With DFT (r2SCAN), we obtain for IrPdF₆ (space group P3̄1c) a first-neighbor distance r(Ir–F) of 1.94 angstrom and a first-neighbor distance r(Pd–F) of 2.18 angstrom.

Calculations on VMnFe4Si2 (space group R-3m) with DFT (r2SCAN) yield a worst-axis ρ_0λ of 62.9 ×10⁻¹⁶ Ω m² and a transport spin polarization of 100 %.

With DFT (r2SCAN), we obtain for BaGa (space group Pnma) an absorption cross section per unit volume of a small sphere in water from 400 to 700 nm of 15 μm²/μm³ and an absorption cross section per unit volume of a small sphere in water from 700 to 1350 nm of 4.9 μm²/μm³.

Calculations on Al₈Sc₃La (space group P3m1) with DFT (r2SCAN) yield a shear modulus μ of 61.7 GPa, a modulus of elasticity in tension of 149 GPa, a negative ratio of transverse to axial strain of 0.21, a crystallographic density D_x of 3.53 g cm⁻³, a bulk modulus of 84.1 GPa and a universal elastic anisotropy (A_U) of 0.10.

Calculations on GaAuCu₂Se₄ (space group I4̄2m) with DFT (r2SCAN) yield a density of states at the Fermi energy of 0.71 per eV per atom.

Calculations on Pt₆PdMn₅ (space group Immm) with DFT (r2SCAN) yield a formation enthalpy of -0.67 eV per atom.

With DFT (r2SCAN), we obtain for SnSbP₂ (space group R3̄m) (remark: metallic, and in good metals electrons carry most of the heat) a Pugh's ductility index (B/G) of 1.89, a v_l of 4.86 km s⁻¹, a transverse sound velocity of 2.70 km s⁻¹, an average sound velocity of 3.01 km s⁻¹, a T_D of 321 K and a κ_ph,min of 0.73 W/mK.

Calculations on delta-WN (space group P6̄m2) with DFT (r2SCAN) yield a Drude plasma frequency of 8.55 eV, a Fermi-surface rms average of v_F of 7.64 ×10⁵ m/s, an electrical resistivity times electron MFP of 5.25 ×10⁻¹⁶ Ω m², a minimum plasma energy ħω_p of 8.43 eV, a maximum plasma frequency of 8.79 eV and a ρ × λ (best axis) of 5.07 ×10⁻¹⁶ Ω m².

Calculations on C₂₂H₁₄N₂ (space group P1̄) with r2SCAN+rVV10 yield a K_0 of 13 GPa.

Calculations on Bi₂P₄O₁₃ (space group C2/c) with hybrid DFT (HSE06) yield a computed minimum direct energy gap of 6.37 eV, a bandgap calculated with spin–orbit coupling (SOC) of 5.32 eV and a computed minimum direct band gap with spin-orbit coupling of 5.34 eV.

With DFT (r2SCAN), we obtain for Cd₂AgBa (space group Cmcm) a wavelength of the reflectance dip of 560 nm and a R at the reflectance dip of 55 %.

Calculations on 119Sn Mössbauer spectroscopy of SnRu₂Mg (space group Fm3̄m) with DFT (r2SCAN) yield an isomer shift (IS) at the Sn site relative to CaSnO₃ or SnO₂ of 1.20 mm/s and a nuclear quadrupole splitting of Sn of 0.00 mm/s.

With DFT (r2SCAN), we obtain for NiMnCaAs₂ (space group I4̄m2) a L* value of 68, an a* coordinate in CIELAB color space of 6, a CIELAB b* of -2 and a C* (CIELAB color) of 6.

Calculations on Pu₂SrS₄ (space group Cmcm) with r2SCAN+rVV10 yield a m_e* along a of 0.60 m_e, a m_e* along b of 2.1 m_e and an electron m* (∥ c) of 6.8 m_e.

Calculations on Al2CrS4 (space group Imma) with DFT (r2SCAN) yield a Drude plasma frequency of 0.68 eV, a Fermi-surface rms average of v_F of 2.20 ×10⁵ m/s, an electrical resistivity times electron MFP of 274 ×10⁻¹⁶ Ω m², a minimum plasma energy ħω_p of 0.53 eV, a maximum plasma frequency of 0.82 eV and a ρ × λ (best axis) of 202 ×10⁻¹⁶ Ω m².

Calculations on Cs3BaSr2Br9 (space group P-3m1) with r2SCAN + SOC yield an E_g (r2SCAN+SOC) of 4.77 eV.